DFT-r2SCAN gives SeTe in P1 (remark: doubtful: it relaxed to a cell whose proportions differ from the given one's by over 8%) a Debye temperature from elastic wave velocities of 139.9 K.